Os [#194], vacancy-mediated Fe diffusion, on Os's site, paired with a vacancy of Os
functional: optB86b-vdW on r²SCAN geometries
local magnetic moment on Fe in the most stable configuration: 1.69 Bohr magnetons

intermetallic IrAl [#221], vacancy-mediated Fe diffusion, on Ir's site, paired with a vacancy of Ir
functional: PBEsol on r²SCAN geometries
m_Fe at the TS: 0 Bohr magnetons